Calculated properties

r2SCAN gives Pb2AlOsO6 [R-3] a J_s of 0.00 T and a ferromagnetic stabilization energy relative to the lowest competing magnetic order of -83 meV per magnetic atom.